formula & system & theory & remark & segregation energy from its most stable site in bulk Cu (negative if bound) (most stable site) [eV] \\
\hline
Cl at the Σ19 (331)[1$\bar{1}$0] symmetric-tilt GB of fcc Cu & 0.9 solutes per nm² of boundary & DFT (PBEsol) & the same calculation in r2SCAN missed its lab check & -0.91 \\